According to CCSD(T)//ωB97X-D3(BJ), the gas-phase dissociation SnEt2Cl2 → SnEt2Cl + Cl (remark: not checked against measurements) has a bond dissociation energy at 0 K of 4.08 eV.
At the optB88-vdW//rev-vdW-DF2 level, the reaction Ti(CH3)2Cp2* → Ti(CH3)2(Cp)* + (Cp)* on Si/Ti-terminated Ti5Si3(0001) (remark: this method puts whole depositions too far uphill; the program warned about an electronic state) shows a reaction energy (each species adsorbed separately) of -2.22 eV.
At the DFT (r2SCAN) level, a Zn atom (bonded to 5 O; to 4 O without the defect; 2.48 Å from the defect) at interstitial H (charge +1; as a hydroxyl; nearest metals Zn at 2.5 Å, In at 2.8 Å, In at 2.9 Å, In at 3.0 Å and In at 3.0 Å) in amorphous indium gallium zinc oxide with an atomic ratio of In:Ga:Zn = 10:1:1 (remark: such values missed their lab check; a learned potential made the glass; the structure isn't a minimum in HSE06; includes a lasting rearrangement of the glass; the sign means little, as η is near 1) shows a quadrupole coupling C_Q of ⁶⁷Zn of 17.0 MHz and a field-gradient asymmetry η of 0.98.
According to r2SCAN+rVV10, a gain peak (mostly the O-H stretch of hydrogen-bonded OH bonded to Si; the lower in wavenumber of 2 such) in the infrared difference spectrum (after less before, reacting groups only, field normal to the surface, 20 cm-1 line width) of the step Sn-O-H* + HfCl4 → Sn-O-HfCl3* + HCl (earlier: SnCl4 binds at O-H and loses Cl as HCl, then H2O replaces the grafted group's Cl with OH, releasing HCl (three times)) on α-cristobalite SiO2(101) with a single-silanol density of 4.9 nm⁻² (1.6 nm² per periodic cell) (remark: such values missed their lab check in r2SCAN+rVV10; the product may have lower forms) has a harmonic wavenumber of 3586 cm-1.
According to ωB97X-D3(BJ), the gas-phase conversion of Sc(NH2)2Cl to Sc(NH2)3 via protonolysis by NH3 with release of HCl has a Sc-Cl distance (reacting bond in the first reactant) of 2.33 Å, a Sc-Cl Mayer bond order (reacting bond in the first reactant) of 0.95, a Hirshfeld charge on the Sc in the first reactant of 0.74 e, a H-N distance (reacting bond in the second reactant) of 1.01 Å and a H-N Mayer bond order (reacting bond in the second reactant) of 1.00.
At the HISS level, an O vacancy with added 2 H near the interface of Al-doped HfO2/SiO2 on Si(001) (0.5 Å into the amorphous SiO2 from interface 2, the first interface of SiO2 with HfO2) (remark: one site in one model; not checked against measurements) shows a binding energy (positive if bound) relative to 2 free H atoms (charge 0 before and after) of 4.80 eV, a binding energy (positive if bound) relative to 2 free H atoms (Fermi level at the VBM of Si) of 4.80 eV, a binding energy (positive if bound) relative to 2 free H atoms (Fermi level at mid-gap of Si) of 4.80 eV and a binding energy (positive if bound) relative to 2 free H atoms (Fermi level at the CBM of Si) of 4.80 eV.
According to HSE06 + one-dimensional multiphonon theory, a phosphorus–vacancy defect pair (P_Si–V_N) in β-N4Si3 (No. 176) (N site in a shell of 3 Si, mean radius 1.74 Å, charge states -2 and -3 with net moments of 0 μB and 1 μB respectively) (remark: it has rearranged away from the named sites; the repulsion is overstated; such values missed their lab check badly, and real capture can be far faster) has a direct multiphonon capture cross-section at 300 K (electron capture at charge -2) of 3.5e-20 cm², a direct multiphonon capture cross-section at 150 K (electron capture at charge -2) of 1.1e-21 cm², a direct multiphonon capture cross-section at 450 K (electron capture at charge -2) of 1.7e-19 cm², a direct multiphonon capture coefficient at 300 K (electron capture at charge -2) of 4.8e-13 cm³/s and an activation energy of the capture cross-section near 300 K (electron capture at charge -2) of 0.11 eV.
According to r2SCAN+rVV10, the reaction Si-C + HBr → Si-Br + H-C of one molecule with one Si-C bond in amorphous Si40O40N18C10H14 cell representing SiOCN with 11 at.% H (at one 1.86 Å bond picked as typical, with the attacked Si bonded to 2 O, 1 N and 1 C, and the leaving C to 2 H and 2 Si at angles of 109°, 110° and 112° to the bond, with the molecule beside it, before it reacts) (remark: the glass is a bond-switching model) has a distance from the attacked Si to the leaving C of 1.86 Å, a distance from the attacked Si to the molecule's Br of 4.23 Å, a distance from the molecule's Br to the transferred H of 1.43 Å and a distance from the leaving C to the transferred H of 5.60 Å.
At the PBEsol on r2SCAN geometries level, rhenium on the silicon site (Re_Si) in NbSi2 (No. 180) (remark: not checked against measurements) shows a solution energy (against bulk Re and bulk Si) of 2.69 eV.
At the B3LYP-D4/C-PCM with no outer waters level, [As(C2H4NO2)2(OH)] dissolved in water (seesaw, singlet, ligand bound by 2 amine N and 1 carboxyl O; ligand, in any protonation state: glycinate) shows a highest harmonic wavenumber of 3554 cm-1.
At the RPBE level, a vacancy–hydrogen defect pair (V_S–H_i) in molybdenite (MoS2) (No. 194) (2H polytype, at the measured lattice, charge -1, C3v symmetry, local vibrational mode: the 2nd highest of 2, 2-fold degenerate) shows a harmonic wavenumber of 567 cm-1.
According to hybrid DFT (HSE06), the C-on-Si substitutional center near the interface of SiO2 with the polar basal planes of 4H-SiC (5.2 Å into the amorphous SiO2 from interface 2, the C face, (000-1), of 4H-SiC against SiO2, at a site bonded to 4 O, Fermi level at the VBM of 4H-SiC, against graphite and Si) (remark: one site in one model; not checked against measurements) has a formation energy (charge +1) of 7.82 eV, a formation energy (charge 0) of 7.54 eV and a formation energy (charge -1) of 12.93 eV.
At the r2SCAN-D4/SMD//B3LYP-D4 with 12 explicit outer waters level, the ligand-exchange equilibrium [Zn(H2O)6]²⁺ + C6H15NO3 ⇌ [Zn(C6H15NO3)(H2O)2]²⁺ + 4 H2O in water (ligand, in any protonation state: triethanolamine) (remark: the same calculation in ωB97M-V/SMD missed its lab check; the method's mean absolute error on like measurements is 2.9 log units) shows a log10 of the binding constant at 25 °C of 6.7.
According to HISS + transition-state theory with r2SCAN prefactors, H interstitial in low-density amorphous InGaZnO4 (5.53 g/cm³) (sample #7, 168 atoms) (remark: a learned potential made the glass; the activation energy is too high, to judge by measurements) has a log10 of the diffusivity's Arrhenius prefactor in cm²/s (charge +1, 100 to 400 °C) of -0.6.
At the ωB97M-V/SMD//B3LYP-D4 level, the reaction of water with Si(SiH3)3-Br (a cluster model for silicon previously etched with a halogen) that breaks the Si-Br bond in aqueous solution (in neat water with 6 additional explicit waters, associative route) (remark: this method missed its lab check) shows a Gibbs energy of the reactant complex relative to the separated reactants (25 °C) of 22.7 kJ/mol, a Gibbs energy of the intermediate relative to the separated reactants (adduct, 25 °C) of 6.1 kJ/mol, a Gibbs energy of the second transition state relative to the separated reactants (Si-Br breaks and H transfer, 25 °C) of 6.2 kJ/mol and a Gibbs energy of the product complex relative to the separated reactants (25 °C) of -8.9 kJ/mol.
At the LC-ωPBE-D3(BJ)/SMD//B3LYP-D4 level, the aqueous cleavage of the Y-O bond of YCl2(H2O)-OY(OH)2(H2O) (a cluster model of Y2O3) by HF (3 further explicit waters, etchant at 1 mol/L, a path on which the metal first binds the new group) (remark: this method missed its lab check; includes the metal's uptake of water; the metal may hold too few waters; forms with a further bridge, which can be much lower, were left out) shows a Gibbs energy of the intermediate relative to the separated reactants (with the bond whole and a new group other than water on the metal, 25 °C) of -148.8 kJ/mol, a Gibbs energy of the second transition state relative to the separated reactants (Y-O breaks, 25 °C) of -99.0 kJ/mol and a Gibbs energy of the product complex relative to the separated reactants (25 °C) of -114.8 kJ/mol.
At the LC-ωPBE-D3(BJ)/SMD//B3LYP-D4 level, the aqueous cleavage of the Si-C bond of Si(OH)3-CH2Si(OH)3 (a cluster model of SiC or SiCO) by HF (3 further explicit waters, etchant at 1 mol/L, associative path) (remark: this method missed its lab check; the change with temperature is unreliable) shows a log10 of the Eyring rate per bond in s⁻¹ (80 °C, 1 mol/L of etchant) of -12.6.
At the rev-vdW-DF2 level, CH3 adsorbed on Ru(0001) precovered with 1.9 (MeCp) per nm² (1.59 nm² cell) shows a net Bader charge on the adsorbate of -0.33 e, a work function change on adsorption of -0.08 eV and a highest harmonic wavenumber of the adsorbate of 2868 cm-1.
At the r2SCAN+rVV10 level, a C atom (bonded to 3 H and C; one of 6 alike) of intact adsorbed 2,2,6,6-tetramethyl-3,5-heptanedione (enol) on bare (110)-oriented molybdenum surface (adsorption density 0.65 nm⁻²) shows a shortest bond length C-H of 1.09 Å, a longest bond length C-H of 1.10 Å, a bond length C-C of 1.53 Å and a height above the adsorbate-free surface's top heavy atom of 3.6 Å.
According to r2SCAN + harmonic transition-state theory, diffusion of interstitial oxygen in NV2 (No. 162) (along [001], the slowest diffusion direction) (remark: not checked against measurements; one saddle of the network is mostly a move of host atoms, with an assumed prefactor) has a log10 of the diffusivity in m²/s (100 °C) of -41.8, a log10 of the diffusivity in m²/s (400 °C) of -26.0, a log10 of the diffusivity in m²/s (800 °C) of -18.7, an activation energy of diffusion (Arrhenius slope at 400 °C) of 2.61 eV and a log10 of the diffusion prefactor D0 in m²/s (400 °C) of -6.4.
According to r2SCAN on r2SCAN+rVV10 geometries, the reaction Si-O + H2S → Si-SH + H-O of one molecule with one Si-O bond in porous carbon-doped oxide (SiCOH) with a methyl-to-silicon ratio of 2:3 (Si27C18O45H54 supercell) (site selected for a low-energy activated complex, Si–O distance 1.63 Å, first shell of 3 O and 1 C for the attacked Si and 2 Si for the leaving O, Si–O–Si = 144°) (remark: not checked against measurements; the glass is a bond-switching model) has an energy of the molecule beside the bond before it reacts (relative to the free gas and the empty glass) of -0.01 eV.
At the r2SCAN with HSE06 band edges + a polaron self-interaction correction level, Ag on Ga's site in zinc-blende GaP (F-43m) (in the growth that favours it most, with chemical potentials relative to the elements of 0 eV for Ag and -0.97 eV for Ga) (remark: not checked against measurements) shows a formation energy with Fermi level at valence band top (charge -1) of 2.57 eV and a formation energy with Fermi level in mid gap of 1.44 eV.
At the RPBE//r2SCAN+rVV10 level, the etch step *NH2 + *NH → *N + NH3(g) (NH3 forming from NH2 and a neighbouring NH; once the site has reacted with 3 HF) on unpassivated TiN(100) surface (1.16 nm² slab cell) (remark: not checked against measurements; the initial surface may have a lower form; the reference surface relaxed to a lower form) shows a reaction energy (to the separated products) of 0.00 eV.
At the ωB97X-D3(BJ) level, the bimolecular gas-phase insertion step GeH2 + WBr5 → W(GeH2Br)Br4 (remark: the bond is only partly broken in the product) shows a W-Br distance (broken bond, in the product) of 2.76 Å, a W-Br Mayer bond order (broken bond, in the product) of 0.44, a W-Ge distance (new bond in the product) of 2.55 Å, a W-Ge Mayer bond order (new bond in the product) of 0.84, a Ge-Br distance (new bond in the product) of 2.36 Å and a Ge-Br Mayer bond order (new bond in the product) of 0.81.
According to DFT (r2SCAN), rhenium on the aluminum site (Re_Al) in wurtzite AlN (M_tot = 1 μ_B at q = +1, M_tot = 0 μ_B at q = 0) (remark: such values missed their lab check) has a relaxation energy (charge +1, from the geometry of charge 0) of 0.71 eV, a Huang Rhys factor (charge +1, from the geometry of charge 0) of 17, an effective phonon energy (charge +1, along the +1/0 configuration coordinate) of 33 meV, a relaxation energy (charge 0, from the geometry of charge +1) of 0.69 eV, a Huang Rhys factor (charge 0, from the geometry of charge +1) of 17 and an effective phonon energy (charge 0, along the +1/0 configuration coordinate) of 33 meV.
At the LAK with a full core hole on r2SCAN geometries level, an O atom (neighbours Ga at 1.88 Å (which has 4 O), Zn at 2.06 Å (4 O), Zn at 2.09 Å (4 O), In at 2.17 Å (5 O); 2.38 Å from the defect) at an O vacancy (charge +2; the missing O was bonded to 1 Ga and 3 Zn; nearest metals Zn at 2.2 Å, Ga at 2.3 Å, Zn at 2.5 Å, Zn at 2.6 Å and Ga at 3.1 Å) in amorphous indium gallium zinc oxide with an atomic ratio of In:Ga:Zn = 1:3:6 (broadening width 1 eV, energies corrected to reproduce the experimental peak in ZnO) (remark: such values missed their lab check; a learned potential made the glass; includes a lasting rearrangement of the glass) shows an onset of the O K-edge absorption (where the cross-section reaches 0.25 Mb) of 532.25 eV, a centroid of the O K-edge absorption (over 528 to 548 eV) of 538.53 eV, a peak energy of the O K-edge absorption (1st of 4 peaks) of 533.7 eV, a peak energy of the O K-edge absorption (2nd of 4 peaks) of 537.4 eV, a peak energy of the O K-edge absorption (3rd of 4 peaks) of 541.4 eV and a peak energy of the O K-edge absorption (4th of 4 peaks) of 546.0 eV.
At the binary-encounter-Bethe (BEB) theory on G0W0 levels//ωB97X-D3(BJ) level, gaseous SiCl2(SMe2) (name: dichloro(dimethyl sulfide)silicon) (remark: not checked against measurements) shows an electron energy at the peak of the ionization cross section of 64 eV.
At the rev-vdW-DF2 level, cyclo[CCH2CH2CHCHCH2CHCH](ads) + O(ads) → cyclo[CCH2CH2CHCCH2CHCH](ads) + OH(ads) on Rh(100) (remark: not checked against measurements) shows a reaction energy (each species adsorbed separately) of -0.26 eV.
According to DFT (r2SCAN), the 11 O atoms (those within 4 Å of the defect) at an O vacancy holding one H (charge +1; as H on metal; the missing O was bonded to 1 In and 2 Zn; nearest metals Zn at 1.8 Å, In at 2.1 Å, Zn at 2.4 Å, Zn at 3.4 Å and Zn at 3.5 Å) in amorphous In-Zn oxide (In:Zn = 1:1) (remark: not checked against measurements; a learned potential made the glass; the structure isn't a minimum in HSE06; without the cell's charged background, about 0.2 eV higher per unit of positive charge) has a mean initial-state O 1s binding-energy shift (relative to the same atoms without the defect) of 0.16 eV.
According to r2SCAN+rVV10, a ferroelectric o-phase (Pca21) Hf0.5Zr0.5O2 (001) layer between two grounded Ti-terminated TiN (111) contacts (8 cation planes thick, ordered alloy, rock-salt TiN strained to fit the film, abrupt single-domain model, polarization counted from cubic fluorite, with Y in place of all the outermost cations and 1/2 O removed for each outermost cation at its top interface, polarized toward the top interface) (remark: the same calculation in HSE06 missed its lab check) has an electron barrier (interface that the polarization points away from) of 0.83 eV, an electron barrier (interface that the polarization points toward) of 0.51 eV, a hole barrier (interface that the polarization points away from) of 3.76 eV and a hole barrier (interface that the polarization points toward) of 4.08 eV.
At the HSE06 on r2SCAN+rVV10 geometries level, antipolar o-Hf0.5Zr0.5O2 (Pbca) with 12.5% La cation substitution compensated by 3.12% vacancies on the O sublattice (on a (111) polar-phase template at +2% epitaxial strain, in its own energetically favored orientation, one Hf14Zr14La4O62 quasirandom configuration) (remark: not checked against measurements) shows a calculated band gap (counting any defect levels) of 5.34 eV.
At the DFT (r2SCAN) level, GaSb (F-43m) with O on 1.56% of the Sb sites (2.7×10²⁰ cm⁻³) (periodic array of neutral dopants, at the undoped r2SCAN+rVV10 lattice, site symmetry 3m, no spin-orbit coupling) (remark: not checked against measurements; another form is close in energy, and other methods may prefer it) shows an energy of the conduction valley at L relative to the band edge (undoped host) of 0.194 eV and an energy of the conduction valley at 0.81 of the way from Γ to X relative to the band edge (undoped host) of 0.558 eV.